First-principles data

formula & space group & case & theory & substitution energy [eV] \\
\hline
CdSe & Fm-3m & I substituting for Se, 1 in 16 & PBEsol & -0.24 \\